Calculated properties

Crystal & System & Functional & Remark & ΔVL on adsorption with respect to the adsorbate-free substrate [eV] \\
\hline
NH$_2$- and NH-covered beta-phase Si$_3$N$_4$(0001) (6.0 and 6.0 per nm², respectively) & adsorbed product of the step N-H* + N-SiHCl2* → (N)2SiHCl* + HCl (earlier: SiHCl3 binds at N-H and loses Cl as HCl), coverage 0.67 per nm² & r2SCAN on r2SCAN+rVV10 geometries & the product may have lower forms & 0.52 \\
α-cristobalite SiO2(101) with 4.9 single silanols per nm² & adsorbed product of the step O-Sn(NMe2)3* + H → O-Sn(NMe2)2* + HNMe2 (earlier: Sn(NMe2)4 binds at O-H and loses NMe2 as HNMe2), coverage 0.61 per nm² & r2SCAN on r2SCAN+rVV10 geometries & the product may have lower forms & -0.91 \\
amorphous InGaZnO$_4$ bearing 6.9 OH groups per square nanometer & intact adsorbed Ti(NMe2)4, coverage 0.86 per nm² & r2SCAN on r2SCAN+rVV10 geometries & one small patch, and a learned potential made the glass; the surface is metastable, as it has a lower form & -0.49 \\
Al$_2$O$_3$ (amorphous, bare surface) & adsorbed atomic O, coverage 0.90 per nm² & r2SCAN on r2SCAN+rVV10 geometries & one small patch, and a learned potential made the glass & 0.33 \\
amorphous HfO$_2$ bearing 6.7 OH groups per square nanometer & intact adsorbed hexafluoroacetylacetone (enol), coverage 0.84 per nm² & r2SCAN on r2SCAN+rVV10 geometries & one small patch, and a learned potential made the glass; at best metastable, as a reacted form is lower; a bond of the surface opens & 0.19 \\
bare (100)-oriented silicon surface with asymmetric dimers in a primitive (2×2) pattern & reacted XeF2 (split into Xe (with no bond to the surface) and 2 × F (on Si)), coverage 0.85 per nm² & r2SCAN on r2SCAN+rVV10 geometries & other products may be lower & 0.05 \\
hydroxylated m-ZrO$_2$(-111) slab with 4.5 bridge-bonded OH per nm² of surface & reacted SiMe3Cl (split into C3H9Si (on O) and Cl (on Zr)), coverage 0.75 per nm² & r2SCAN on r2SCAN+rVV10 geometries & other products may be lower & 0.05 \\